With rMS-RPBEl, we obtain for trigonal Sc2CH2 (P-3m1) a theoretical band gap of 0.00 eV.

With DFT-PBEsol, we obtain for γ-Mg2GeO4 (+3% uniaxial deformation along [001]) a theoretical smallest direct gap of 3.117 eV. Experimentally, Mg2GeO4 (spinel, Fd-3m) has an optical gap of 5.1 eV (film, spectroscopic ellipsometry).